Calculated properties

DFT (PBEsol) run on FeNi (Pm-3m) (remark: doubtful: the cell and its end members may not have kept one structure) finished: mixing energy relative to Fe and Ni in the Im-3m structure = 56.88 meV atom⁻¹